According to r2SCAN, IrRh₂ (#71) has a Rh 4d PDOS at E_F (states/eV/Rh atom) of 0.96 and an Ir 5d PDOS at E_F (states/eV/Ir atom) of 1.08.